Computed values

Compound	Symmetry	Case	Theory	Remark	Result	observed
ordered PbS0.5Se0.5	Pmn2_1	-	MACE-MPA-0 (machine-learned potential)	-	bulk modulus K 39 GPa	-
CrN4Ti3	C2/m	-	DFT (PBEsol)	-	smallest interatomic separation 2.027 Å	-
TiNbO4	Cmmm	(100) surface, 10.0 Å film	DFT (PBE)	-	work function 4.7 eV	-
GaAlN2	Pmn21	P substituting for N (next to 3 Al and 1 Ga), 1 in 16	hybrid DFT (HSE06)	-	calculated largest energy gap near the Fermi level 3.758 eV; calculated energy gap between occupied and unoccupied states 3.758 eV	-
ordered Mg0.5Hg0.5S(11-20) surface	R3m	4.1 Å thick film	HSE06@PBE	-	calculated energy band gap 3.6 eV	-
CGeSiSn	P3m1	neutral Si self-interstitial, 32-atom supercell	DFT (r2SCAN)	-	calculated energy gap between occupied and unoccupied states 0.000 eV	-
BiO2Rb(001) surface	C2/c	5.0 Å thick film	hybrid DFT (HSE06)	-	electron affinity 1.7 eV	-
Sr2SnS4	Ama2	Ga substituting for Sn, 1 in 4	DFT (r2SCAN)	-	substitution energy 0.8 eV	-
zinc-blende CdSe	F-43m	-	DFT (PBE)	-	reciprocal of the direction-averaged inverse hole effective mass 0.143 mₑ; polycrystalline shear modulus in the Voigt-Reuss-Hill approximation 15.35 GPa; isotropic Young's modulus in the Voigt–Reuss–Hill (VRH) scheme 41.40 GPa; C11 57.53 GPa; C12 39.69 GPa; C44 22.07 GPa	CdSe (F-43m): Young's modulus 53 GPa (film, on GaSb (211)B substrate, nanoindentation); CdSe (P63mc): hole mass 0.6 m_e (density-of-states), shear modulus 15.3 GPa
chalcopyrite AgAlSe2(110) surface	-	8.5 Å thick film	DFT (r2SCAN)	-	E_surf 0.4 J/m²	-
CGeSi2	P3m1	P replacing C, 1 in every 9 substituted	rVV10	doubtful: it includes the strain energy of another functional's geometry	substitution energy -1.0 eV	-
AlFe2Mn	I4/mmm	-	DFT (PBEsol)	-	maximum local spin moment 2.151 μB	-
InAlN2	P3m1	(11-20) surface, 9.9 Å film	HSE06@PBE	-	calculated energy band gap 2.1 eV	Al0.5In0.5N (alloy, wurtzite, P63mc): optical gap 2.56 eV (film, sputtered on sapphire, degenerate n-type 10^20-10^21 cm-3, Burstein-Moss shifted)
In2AlGaAs3Sb	Pm	neutral In-on-Sb antisite, 32-atom cell	hybrid DFT (HSE06)	doubtful: the step to a band edge, which was taken from another method's bands, may not hold here	calculated largest energy gap near the Fermi level 0.278 eV; calculated energy gap between occupied and unoccupied states 0.278 eV	-
AlIn2NP2	P3m1	neutral antisite N on the P sublattice (next to 1 Al and 3 In), 24-atom supercell	r2SCAN+D3(BJ)	-	calculated energy gap between occupied and unoccupied states 0.000 eV	-
Al2LaO6Sc(100) surface	Imm2	10.7 Å thick film	DFT (r2SCAN)	doubtful: the cells may differ in a second way, such as a distortion that only some of them made, so their differences needn't come from the stated change	⟨d_NN⟩ 1.950 Å; film thickness measured between the outermost atomic centers 9.635 Å; smallest interatomic separation 1.785 Å	-